Computed values

| crystal | symmetry | method | formation energy [eV/atom] |
|---|---|---|---|
| IrSn2 | Fm-3m | r²SCAN | -0.30 |